Calculated properties

According to r2SCAN+rVV10, ZrTi2S6 (No. 11) has an average volume per atom of 20.5 Å³/atom.
According to r2SCAN meta-GGA, Au3NbTe4 (No. 215) has an average volume per atom of 31.0 Å³/atom.